When BaTiO2S in P4/mmm is calculated with MACE-MPA-0+D3(BJ) (machine-learned potential), the formation energy from the elements is -2.60 eV per atom.